DFT results

an As dangling bond (backed by one Al, one Ga and one In) near the interface of Al2O3 on As-terminated In0.5Ga0.5As(001) (1.0 Å into the In0.5Ga0.5As from interface 2, the lower As-terminated (001) face of In0.5Ga0.5As against Al2O3, total charge 0, reaction: As-H + HCl → As-Cl + H2) was studied in HISS (remark: one path at one site in one model; an end point may not be fully relaxed; more than one step, with one saddle converged; not checked against measurements), where its E$_{TS}$ − [E(neutral passivated site) + E(HCl, gas)] equals 1.63 eV.